Simulation summary

Calculations on C3H6 → CH3CHCH + H (gas phase) (parent molecule: propene) with CCSD(T)//ωB97X-D3(BJ) (remark: not checked against measurements) yield a D_0 of 4.73 eV.
Calculations on the reaction CH3C(C)CH2* → CH3C(C)CH* + H* on Al-terminated Al3Ti(110) with rev-vdW-DF2 (remark: not checked against measurements) yield a surface reaction energy ΔE, each adsorbate in its own cell of 0.11 eV.
Calculations on an In atom (neighbours O at 2.07, 2.08, 2.10, 2.17 and 2.24 Å; nearest metal Ga at 2.92 Å; 2.35 Å from the defect) at an O vacancy (charge +1; the missing O was bonded to 3 In; nearest metals In at 2.0 Å, In at 2.2 Å, In at 2.3 Å, Ga at 3.3 Å and Ga at 3.7 Å) in low-density amorphous structure of InGaZnO4 at 4.75 grams per cubic centimetre with r2SCAN (remark: not checked against measurements; a learned potential made the glass; this method's Ga and In couplings were 30 to 70% too small in two measured radicals; the isotropic part lacks core polarization; this form is never the stable one in HSE06) yield an isotropic hyperfine constant A_iso of ¹¹⁵In of 287 MHz, a ¹¹⁵In hyperfine interaction along the principal axis of weakest coupling of 278 MHz, a ¹¹⁵In hyperfine interaction along the principal axis of second-strongest coupling of 280 MHz and a largest-magnitude eigenvalue of the In-115 hyperfine matrix of 303 MHz.
Calculations on Ba4Bi3 [I-43d] (crystal structure from r2SCAN) with r2SCAN + Boltzmann transport with a constant mean free path (remark: this method missed its lab check; without dispersion, so weakly bound layers or chains may lie too far apart) yield a normal Hall coefficient at 295 K (low field, negative for n-type conduction) of 14.7 ×10⁻¹⁰ m³/C.
Calculations on an added Al atom in a-Al3O3N (q = +3, mean over supercells) with PBEsol on r2SCAN geometries (remark: not checked against measurements; a learned potential made the glass; a lower path may be missing) yield an energy barrier to migrate 10 Å from the most stable site of 2.94 eV.
Calculations on NH_ads + O_ads -> OH_ads + N_ads on NiAl(110) (mixed Al/Ni-terminated) with rev-vdW-DF2 yield a length of the breaking N-H bond in the transition state of 1.50 angstrom, a H-O bond length in the transition state (forming bond) of 1.17 angstrom, a magnitude of the TS imaginary frequency with the slab atoms held fixed of 1244 cm⁻¹, a q_Bader(ads) at the TS of -2.72 e and a zero-point vibrational energy correction to the forward reaction barrier of -0.14 eV.
Calculations on the La_Al defect in alpha-Al2O3 (charge +2, spin 1, about C1 symmetry, nucleus: O with 3 Al at 1.87 to 1.95 Å, 1 O at 2.12 Å and 1 La at 2.22 Å, 2.12 Å from the atom with the most spin) with HSE06 yield a p-orbital spin population in the atom's PAW sphere of 0.287 electrons.
With r2SCAN-D4//ωB97X-D3(BJ), we obtain for the gas-phase DI process e⁻ + SeH(NH2) → 2e⁻ + SeH⁺ + NH2 (remark: not checked against measurements) a thermochemical threshold at 0 K of 12.02 eV.
Calculations on the gas-phase reaction Ga(iPr-amd) + H2O → Ga(OH) + HiPr-amd (iPr-amd: N,N'-diisopropylacetamidinato) with r2SCAN-D4//PBE0-D3(BJ) (remark: not checked against measurements) yield a heat of reaction at 298 K (ΔH, negative if exothermic) of -6.7 kJ mol⁻¹.
With ωB97M-V//ωB97X-D3(BJ), we obtain for the gas-phase dissociation Ta(vinyl)Cl4⁻ → TaCl4⁻ + C2H3 (remark: not checked against measurements; a ground state's spin is unsure) a dissociation energy D_0 of 3.13 eV.
Calculations on the reaction Si-H* + PH3 → Si-PH2* + H2 on Si0.5Ge0.5(100)-(2×1):H (1 H per dimer atom) (slab cell with a surface area of 1.22 nm²) with r2SCAN+rVV10 (remark: one random arrangement of the alloy) yield a d_P-Si (new bond, product state) of 2.27 angstrom.
With r2SCAN-D4//PBE0-D3(BJ), we obtain for the gas-phase reaction LaPhCl2 → LaCl2 + Ph (remark: not checked against measurements) a bond dissociation energy at 298 K (as an enthalpy) of 309.0 kJ mol⁻¹.
Calculations on SiH2Br adsorbate on the silicon-terminated (112) face of tetragonal-phase WSi2 with optB88-vdW//rev-vdW-DF2 (remark: the same calculation in rev-vdW-DF2 missed its lab check) yield a formation energy E_f with respect to gaseous SiH4, HBr and H2 of -1.80 eV.
Calculations on an isolated neutral Se–Pb atom pair (lowest electronic state found, relative to the separated-atom limit) with scalar-relativistic ωB97M-V (remark: not checked against measurements; lacks spin-orbit coupling, which matters here) yield a potential energy of interaction with the atoms 1.8 Å apart of 3.485 eV, a potential energy of interaction with the atoms 2 Å apart of -1.685 eV and a potential energy of interaction with the atoms 2.2 Å apart of -3.656 eV.
With PBEsol on rescaled r2SCAN geometries (VASP), we obtain for substitutional Zr on the Ge site at the I3 (T2) (0001) stacking fault in Ge [P63/mmc] (q = 0) (remark: not checked against measurements; a lower structure may be missing) a segregation energy at the site closest to the fault plane (negative = bound) of 0.612 eV and a segregation energy at the lowest-energy site near the fault (negative = bound) of -0.002 eV.
With r2SCAN, we obtain for an O atom (bonded to 2 In and 2 Zn; 3.43 Å from the defect) at interstitial H (charge -1; as a hydroxyl; nearest metals Ga at 2.3 Å, Zn at 2.5 Å, In at 2.7 Å, In at 2.8 Å and Zn at 2.8 Å) in amorphous oxide with a metal composition of In:Ga:Zn = 2:1:1 (remark: such values missed their lab check; a learned potential made the glass; it may ionize in a larger cell; metals trap two of the electrons, and in HSE06 such forms are almost never as stable as charge +1; includes a lasting rearrangement of the glass) a ¹⁷O C_Q of -3.28 MHz and an EFG asymmetry parameter η of 0.14.